crystal	system	theory	remark	core-level Zn 2p binding-energy shift (relative to Zn on Si's site at charge -2) [eV]	final-state (screening) part of the Zn 2p shift (relative to Zn on Si's site at charge -2) [eV]
diamond cubic silicon	pair made of a boron substitutional and a zinc substitutional, charge -1, atom: Zn with 3 Si at 2.33 Å and 1 B at 2.98 Å, part of the defect	r2SCAN ΔSCF	such values missed their lab check, which had only other elements; one k-point can split like atoms by about 0.3 eV; less sure, as charge may have moved towards the hole	0.84	0.36